First-principles data

| Crystal | Case | Functional | Remark | Thermodynamically stable charge state for all Fermi levels in the Al$_{0.25}$Ga$_{0.75}$N gap [e] |
|---|---|---|---|---|
| substitutional Zn on the site of a threefold Al with three N neighbours, near an interface of Si$_{3}$N$_{4}$ on polar Al$_{0.25}$Ga$_{0.75}$N | Al$_{0.25}$Ga$_{0.75}$N side of interface 1 with Si$_{3}$N$_{4}$ (Al$_{0.25}$Ga$_{0.75}$N(0001), metal polarity), distance 0.7 Å | r2SCAN | one site in one model; shallow levels aren't counted | 0.00 |